{"formula": "millerite (NiS)", "sg": "R3m", "xc": "PBEsol+DMFT at 600 K with a fixed double counting", "magnetic ions' share of the states at the poorer edge of the gap by DMFT, taken as 0 if there is no gap or a wide band sets it [%]": 0.0}